B2 AlPd, Mn dopant on a Pd site (MnPd), 1 in 16; PBEsol; DOS within ~0.4 eV of EF: 0.367 states/eV per atom
W3TaS7Se (Pm, no. 6), Cl dopant on a S site (ClS) (site 5 of 7), 1 in 28; r²SCAN+D3(BJ); DOS within ~0.4 eV of EF: 0.188 states/eV per atom
hexagonal Pd2Ge; r2SCAN; DOS within ~0.4 eV of EF: 0.229 states/eV per atom; polycrystalline shear modulus in the Voigt-Reuss-Hill approximation: 40.07 GPa; Hill Young's modulus EH: 111.3 GPa; single-crystal elastic constant C11: 225.3 GPa; single-crystal elastic constant C12: 144.8 GPa; single-crystal elastic constant C13: 158.7 GPa
CdI2-type zirconium ditelluride, Ti dopant on a Zr site (TiZr), 1 in 9; r²SCAN+D3(BJ); DOS within ~0.4 eV of EF: 0.278 states/eV per atom
Al2ZnBa2 (C2/m, no. 12), Hg dopant on a Zn site (HgZn), 1 in 7; BEEF-vdW; DOS within ~0.4 eV of EF: 0.766 states/eV per atom
Cu3Nb2O8 (P-1), As substituting for Nb, 1 in 4; PBEsol (remark: not the ground state; doubtful); DOS within ~0.4 eV of EF: 0.283 states/eV per atom; total spin moment per cell: 5.59 μB
Cu7Ge (Fm-3m, no. 225), Bi dopant on a Ge site (BiGe), 1 in 4; N12-SX (remark: doubtful); DOS within ~0.4 eV of EF: 0.225 states/eV per atom
A15 V3Pd (Pm-3n), Co substituting for V, 1 in 24; HSE06; DOS within ~0.4 eV of EF: 0.819 states/eV per atom
KNaCuS2 (Cmc21); PBEsol; DOS within ~0.4 eV of EF: 0.380 states/eV per atom
VNbCSn (P-3m1, no. 164); LDA; DOS within ~0.4 eV of EF: 0.632 states/eV per atom
SnGe2 (I41/amd), As substituting for Sn, 1 in 10; N12; DOS within ~0.4 eV of EF: 0.149 states/eV per atom
Al6AgNiRu2 (Amm2, no. 38), neutral Ru-site vacancy (VRu) (next to 9 Al, 1 Ni and 4 Ru), 30-atom cell; WC; DOS within ~0.4 eV of EF: 0.279 states/eV per atom
Sn5Ge7 (P-4m2, no. 115), Ga dopant on a Ge site (GaGe) (site 4 of 4), 1 in 14; PBEsol; DOS within ~0.4 eV of EF: 0.157 states/eV per atom
Zn2Ni3Y (Cmmm, no. 65), Hf dopant on an Y site (HfY), 1 in 6; r2SCAN; DOS within ~0.4 eV of EF: 0.600 states/eV per atom
NbScB3 (Cmcm, no. 63); OFR2; DOS within ~0.4 eV of EF: 0.291 states/eV per atom
Hf3Sc2N4 (P-3m1, no. 164), Pb dopant on a Hf site (PbHf) (3-fold site), 1 in 12; HSE06; DOS within ~0.4 eV of EF: 0.202 states/eV per atom
β-MoB2 (R-3m), Pb substituting for Mo, 1 in 8; PBEsol; DOS within ~0.4 eV of EF: 0.291 states/eV per atom
A15 PtCr3, Mn dopant on a Pt site (MnPt), 1 in 8; PBEsol; DOS within ~0.4 eV of EF: 1.318 states/eV per atom
CuNi4 (I4/mmm, no. 139); r2SCAN; DOS within ~0.4 eV of EF: 1.074 states/eV per atom; spin polarization P close to the Fermi level: -71.84 %; polycrystalline shear modulus in the Voigt-Reuss-Hill approximation: 93.79 GPa; Hill Young's modulus EH: 244.2 GPa; maximum local spin moment: 0.814 μB; Voigt-Reuss-Hill Poisson ratio ν_VRH: 0.302
Mg2In9Ga (P4/mmm), Zn substituting for Mg, 1 in 4; PBEsol; DOS within ~0.4 eV of EF: 0.413 states/eV per atom
Hf5YN6 (C2/m, no. 12); HSE06; DOS within ~0.4 eV of EF: 0.265 states/eV per atom
SnIn (Pmmn, no. 59), Zn dopant on an In site (ZnIn), 25% Zn; PBEsol+SOC; DOS within ~0.4 eV of EF: 0.475 states/eV per atom
Pd12Zr3Sc (P4/mmm, no. 123), neutral Zr-on-Pd antisite defect (ZrPd) (site 1 of 5), 32-atom cell; BEEF-vdW; DOS within ~0.4 eV of EF: 0.347 states/eV per atom
AlZr4Ge7 (C2, no. 5), neutral Ge-site vacancy (VGe) (site 1 of 5), 48-atom cell; r2SCAN; DOS within ~0.4 eV of EF: 0.281 states/eV per atom